Simulation summary

r2SCAN+rVV10 predicts that rhombohedral SnZnS₂ [R3m, rhombohedral] (-0.75% biaxial strain in the (0001) plane) has an E_strain of 1.194 meV per atom and an average in-plane stress (tensile positive) of -0.966 GPa.

BEEF-vdW gives monoclinic HfSn₂PtS₈ [C2/m, monoclinic] (+3% biaxial strain in the (100) plane, other dimensions held) an E_strain of 10.56 meV per atom and an average in-plane stress (tensile positive) of 2.330 GPa.

DFT-r2SCAN predicts that hexagonal BaNiO₃ (barium nickelate) [P6₃mc, hexagonal] (+1.6% uniaxial strain along [1-100]) (remark: doubtful) has an E_strain of 1.472 meV per atom and a σ_uniaxial (tensile > 0) of 2.207 GPa.

GFN1-xTB (tight binding) gives Cu [Fm-3m] (+1.5% biaxial strain in the (110) plane) an E_strain of 1.407 meV per atom and an average in-plane stress (tensile positive) of 1.259 GPa.